DFT results

2H-WSe2 (#194), P–O complex (P_{Se}–O_{Se}), 2H polytype, at the measured lattice, charge -1, atom: W with 1 O at 2.07 Å, 1 P at 2.44 Å and 4 Se at 2.52 to 2.56 Å, 2.1 Å from the defect by HSE06 ΔSCF on r²SCAN geometries (remark: such values missed their lab check, which had only other elements) -> W 4f BE shift vs. pristine crystal -0.32 eV
(010)-oriented monoclinic HfO2 between (110)-oriented tungsten electrodes with an additional 5.6 oxygen atoms per square nanometre, W atom (bonded to 2 O at 2.18 to 2.35 Å and 7 W at 2.59 to 3.15 Å; 2.7 Å from the defect's centre; in the electrode's outer plane) at a W vacancy (in the electrode's outer plane) in a stack by r²SCAN ΔSCF (remark: atoms' shifts narrowly missed their lab check; one small model of the interface) -> defect-induced shift in the W 4f binding energy of the same atom 0.39 eV